DFT results

According to vdW-DF-cx, Ga2LuPt (space group P4/mmm, No. 123) (remark: doubtful: it includes the strain energy of another functional's geometry) has an E_form of -0.70 eV per atom. At the MACE-MPA-0 (machine-learned potential) level, C2NbTi (space group P4/mmm, No. 123) (at 4.5 GPa) shows a lowest optical phonon frequency at Γ (imaginary shown as negative) of 217.9 cm-1.